L10 AuCu / GW (G0W0@PBE) / calculated E_g 0.0 eV
CmPd3 (space group Pm-3m) / GGA-PBEsol / calculated E_g 0.0 eV
C6H11Cl3O2 (space group P21/c), at a pressure of 1 GPa / DD-RSH-CAM / calculated E_g 9.8 eV
K2Na2PoS (space group P4/nmm) / TASK / calculated E_g 4.0 eV